| Compound | Symmetry | System | Method | Average volume per atom [A^3/atom] |
|---|---|---|---|---|
| UCuAs2 | P4/nmm, #129 | +0.5% biaxial strain in the (001) plane | DFT (r2SCAN) | 19 |